barium bismuth tantalum oxide (BaBiTaO₆) (P3̄1c, trigonal) by r2SCAN + spin-orbit coupling → r2SCAN band gap with spin-orbit coupling 2.08 eV
sodium scandium fluoride (NaSc₂F₇) (Cmmm, orthorhombic) by r2SCAN + spin-orbit coupling → r2SCAN band gap with spin-orbit coupling 6.59 eV
potassium lithium gallium antimonide (K₂LiGaSb₂) (Ibam, orthorhombic) by r2SCAN + spin-orbit coupling → r2SCAN band gap with spin-orbit coupling 0.51 eV
calcium magnesium scandium oxide (CaMgSc₄O₈) (R3m, rhombohedral) by r2SCAN + spin-orbit coupling → r2SCAN band gap with spin-orbit coupling 4.38 eV